We ran r²SCAN on Zr₁₀Al₃As₃ (P6̄2m) and found that its electronic density of states near the Fermi level (within about 0.4 eV) is 0.521 states/eV per atom. When In₈O₈STe₃ (P4/mmm) is calculated with PBE, the electronic density of states near the Fermi level (within about 0.4 eV) is 0.186 states/eV per atom. We ran PBEsol on HfZr2N3 (P2/m) (-1.5% biaxial strain in the (001) plane) and found that its electronic density of states near the Fermi level (within about 0.4 eV) is 0.307 states/eV per atom. We ran GFN1-xTB (tight binding) on NbWMo₂Se₈ (Imm2) (+0.75% biaxial strain in the (010) plane) and found that its electronic density of states near the Fermi level (within about 0.4 eV) is 0.328 states/eV per atom. When NbWV₂O₈ (Cmm2) (spins ferromagnetic) is calculated with PBEsol, the electronic density of states near the Fermi level (within about 0.4 eV) is 0.432 states/eV per atom and the spin polarisation in the vicinity of the Fermi level is 10.35 %. We ran PBE on TaNb3Te8 (P3m1) and found that its electronic density of states near the Fermi level (within about 0.4 eV) is 0.695 states/eV per atom. We ran rev-vdW-DF2 on spinel Ni₃S₄ and found that its electronic density of states near the Fermi level (within about 0.4 eV) is 0.631 states/eV per atom. When Mn₃PtNi₈ (P4/mmm) (+3.6% biaxial strain in the (001) plane, other dimensions held) is calculated with PBE, the electronic density of states near the Fermi level (within about 0.4 eV) is 1.042 states/eV per atom, the spin polarisation in the vicinity of the Fermi level is -15.66 %, the largest local spin magnetic moment μ_spin is 3.540 Bohr magnetons, the strain energy is 33.26 meV/atom and the mean in-plane stress (negative in compression) is 11.53 GPa.